Calculated properties

Q: What does sX-LDA give for HfZr2Cu (No. 123) (ε_biax = +1.6% in the (001) plane, all other strains zero)?
A: The calculated Eg is 0.00 eV.

Task: estimate the optPBE-vdW result for PtSSe (No. 12) (+2.4% equibiaxial strain in (100)).
Answer: calculated lowest direct bandgap 0.786 eV